Calculations on orthorhombic intermetallic NbV5Mn6 (Cmmm, #65) with r²SCAN yield a states at the Fermi level per eV per atom of its element (Nb 4d) of 0.65, a states at the Fermi level per eV per atom of its element (V 3d) of 0.53 and a states at the Fermi level per eV per atom of its element (Mn 3d) of 0.42.

Calculations on orthorhombic Sr2Au2Sb (strontium gold antimonide) (Immm, #71) with r2SCAN+rVV10 yield a field gradient Vzz (Sr) of 3.91 ×10²¹ V/m², a field gradient's asymmetry (Sr) of 0.07, a quadrupole coupling size (Sr) of 28.8 MHz, a highest NQR line (Sr) of 4.80 MHz, a field gradient Vzz (Sb) of -21.2 ×10²¹ V/m² and a field gradient's asymmetry (Sb) of 0.16.